Calculated properties

Crystal & System & Method & Remark & Result \\
\hline
the gas-phase dissociation TeCl(NHMe)⁻ → Te(NHMe)⁻ + Cl & - & ωB97M-V//ωB97X-D3(BJ) & not checked against measurements & dissociation energy at 0 K 2.67 eV \\
cluster of 4 copper atoms on a (0001)-oriented 4H-SiC substrate passivated with one H per uppermost Si atom & no reaction with the surface & r²SCAN+rVV10 & this method missed its lab check; rests on an intact structure that is metastable against reacting with the surface; the heaped form may be barely stable, or a saddle & energy of the heaped or upright form less the flat-lying form 0.13 eV \\
first transition structure in the reaction where H$_3$PO$_4$ cleaves the Si–N bond of Si(NHSiH$_3$)$_2$F–NHSiH$_3$ (a molecular model of silicon nitride) in water & 3 further explicit waters, etchant at 1 mol/L, associative path; at this point: Si-O forms & B3LYP-D4/C-PCM & - & length of the Si–N bond to the leaving group 1.728 angstrom; imaginary-mode frequency ν$_i$ (magnitude) 32 cm⁻¹; length of the partially formed Si-O bond 2.796 angstrom; angle between the forming bond and the leaving-group bond 84 deg \\
isolated neutral Se–I atom pair & lowest-lying electronic state obtained & scalar-relativistic r²SCAN & - & energy of the highest occupied orbital at an internuclear distance of 0.7 Å -3.06 eV; energy of the highest occupied orbital at an internuclear distance of 0.8 Å -2.90 eV; energy of the highest occupied orbital at an internuclear distance of 0.9 Å -3.00 eV; energy of the highest occupied orbital at an internuclear distance of 1 Å -3.17 eV; energy of the highest occupied orbital at an internuclear distance of 1.1 Å -3.32 eV; energy of the highest occupied orbital at an internuclear distance of 1.2 Å -3.47 eV \\
B$_2$H$_6$ over fluorinated m-HfO$_2$(001) (7.6 F_br per nm²) & molecularly adsorbed at 0.95 per nm² & r²SCAN+rVV10 & one of several forms of this termination; the surface is metastable, as it has a lower form; at best metastable, as a reacted form is lower in r2SCAN+rVV10 & Bader charge on the adsorbate (net, positive for electron loss) 0.05 e; change in vacuum level on adsorption -0.33 eV \\
Dy-doped tetragonal (P42/nmc) Hf$_{0.5}$Zr$_{0.5}$O$_2$ with Dy on 12.5% of cation sites and compensating vacancies on 3.12% of O sites & zero stress, one Hf$_{14}$Zr$_{14}$Dy$_4$O$_{62}$ special quasirandom structure (SQS) & r²SCAN+rVV10 & the tetragonal cell is distorted, and is tetragonal only on average; nearer to cubic than to tetragonal & Q$_{Bader}$(Dy), mean 2.21 e; Q$_{Bader}$(Hf), mean 2.73 e; Q$_{Bader}$(Zr), mean 2.70 e; Q$_{Bader}$(O), mean -1.37 e \\
gaseous MoCl4(NCMe) & name: (acetonitrile)tetrachloromolybdenum & ωB97M-V//ωB97X-D3(BJ) & - & spin multiplicity of the ground state 3 \\
ion-pair production in the gas phase (e + MgBr(OH) → Mg(OH)⁺ + Br⁻ + e) & - & PBE0-D3(BJ)//ωB97X-D3(BJ) & not checked against measurements & thermodynamic threshold (T = 0 K) 8.36 eV \\
bare W(110) slab & tetrakis(dimethylamido)hafnium adsorbed on a full inhibitor layer of methoxytrimethylsilane (bound by SiMe3(OMe) → SiC4H11O* + ½ H2; 2.7 per nm²), 1.48 nm² periodic slab model & rev-vdW-DF2//r²SCAN+rVV10 & not checked against measurements & energy change on adsorption of the intact molecule (negative if bound) -0.51 eV \\
the reaction CH* → C* + H* on Si-terminated hexagonal MoSi2(10-11) & - & rev-vdW-DF2 & - & length of the breaking C-H bond in the transition state 1.53 angstrom; ν‡ (magnitude of the imaginary frequency, fixed slab) 1151 cm⁻¹; q$_{Bader}$(ads) at the TS -2.12 e; ZPE correction to E$_a$,fwd -0.16 eV \\
amorphous HfF$_4$ model & ligand transfer F* + SiHCl(CH3)2 → Cl* + SiHF(CH3)2, which hands Cl to a top Hf atom (originally bonded to 6 F), in-plane supercell area: 1.39 nm2 & transition-state theory on rev-vdW-DF2//r²SCAN+rVV10 & r2SCAN+rVV10 missed its lab check on barriers; one site of one small amorphous model & common logarithm of the reaction frequency per free site in s⁻¹ at 150 °C, gas supplied at 1 Torr 0.6; common logarithm of the reaction frequency per free site in s⁻¹ at 250 °C, gas supplied at 1 Torr 0.5; common logarithm of the reaction frequency per free site in s⁻¹ at 350 °C, gas supplied at 1 Torr 0.5; log10 of the rate constant (s⁻¹) from the adsorbed state at 150 °C 5.8; log10 of the rate constant (s⁻¹) from the adsorbed state at 250 °C 7.1; log10 of the rate constant (s⁻¹) from the adsorbed state at 350 °C 8.0 \\
α-cristobalite SiO$_2$(101) with 4.9 single Si-OH groups per nm² & reaction O-H* + Hf(NEt2)4 → O-Hf(NEt2)3* + HNEt2 (first ligand exchange), 1.63 nm² simulation cell & ωB97M-V//r²SCAN+rVV10 & not checked against measurements; includes a rearrangement after desorption; other bonds change too & ΔE$_{des}$ of the gaseous product -0.44 eV \\